Calculated properties

Within PBEsol+DMFT, TaTiC in Pmmn is found to have a largest lasting moment of a d shell in the paramagnet of 0.070 μB, a largest instantaneous moment of a d shell of 1.532 μB and a mass enhancement of the quasiparticles of 1.036. Within PBEsol+DMFT, Ti₃Si in Pm3̄n is found to have a largest lasting moment of a d shell in the paramagnet of 0.261 μB, a largest instantaneous moment of a d shell of 1.664 μB and a mass enhancement of the quasiparticles of 1.250. LaMgNi₂Ga₂ in P3̄m1 (P = 9 GPa) was studied in PBEsol+DMFT, where its largest lasting moment of a d shell in the paramagnet equals 0.039 μB, its largest instantaneous moment of a d shell equals 0.958 μB and its mass enhancement of the quasiparticles equals 1.119. Within PBEsol+DMFT, TiAg₃ in P6₃/mmc is found to have a largest lasting moment of a d shell in the paramagnet of 0.964 μB, a largest instantaneous moment of a d shell of 1.889 μB and a mass enhancement of the quasiparticles of 1.755.